With r2SCAN0, we obtain for KRbAg2O4 (Amm2) (at 7.5 GPa) a computed minimum direct band gap of 3.760 eV.